First-principles data

When Mn on Al's site in zinc-blende AlP (F-43m) is calculated with DD-RSH-CAM, the shortest Mn–P bond length, q = +1 is 2.45 Å, the displacement of Mn from the lattice site in charge state +1 is 0.02 Å, the shortest Mn–P bond length, q = 0 is 2.45 Å, the displacement of Mn from the lattice site in charge state 0 is 0.00 Å, the shortest Mn–P bond length, q = -1 is 2.47 Å and the displacement of Mn from the lattice site in charge state -1 is 0.02 Å.